DFT results

At the HISS level, the Ti2WHfO8 (100) surface [Cmmm, No. 65] (9.9 Å film) (remark: doubtful: it includes the strain energy of another functional's geometry) shows a surface formation energy of 0.99 J/m2.
At the SevenNet-l3i5 (machine-learned potential) level, the (100) surface of La2Rh2Pd [P4/mbm] (11.0 Å film) shows a surface formation energy of 0.79 J/m2.